Task: estimate the harmonic transition-state theory on r2SCAN+rVV10//rev-vdW-DF2 result for the dissociation of adsorbed CH3CH2OH into adsorbed CH3CHOH and H on F-precovered Ru(0001) (11.8 F atoms per nm²) (slab cell with a surface area of 1.02 nm²) (remark: the same calculation in rev-vdW-DF2 missed its lab check on clean surfaces' barriers; includes a transfer of charge that depends on the cell, and is probably overstated).
Answer: log10 k_b (s⁻¹ per site, unit coverages) at 300 °C 2.6

Q: What does harmonic transition-state theory on rev-vdW-DF2 give for the reaction Si2H6* → 2 SiH3* on Si-terminated tetragonal MoSi2(112) precovered with 1.8 C6H6 per nm² (slab cell with a surface area of 1.65 nm²) (remark: this method missed its lab check on clean surfaces' barriers; an adsorbed state may be short-lived)?
A: The log10 k_b (s⁻¹ per site, unit coverages) at 300 °C is -2.7.

Task: estimate the harmonic transition-state theory on optB88-vdW//rev-vdW-DF2 result for the elementary step CH3OH* + O* ⟶ CH3O* + OH* on O-precovered Mo(110) at 10.7 O per nm² (slab cell with a surface area of 1.12 nm²) (remark: the same calculation in rev-vdW-DF2 missed its lab check on clean surfaces' barriers; the layer rearranges into a lower form than its reference; the layer has a lower arrangement that the search missed; the layer rearranges into a higher form than its reference, and a lower one may exist).
Answer: log10 k_b (s⁻¹ per site, unit coverages) at 300 °C 1.7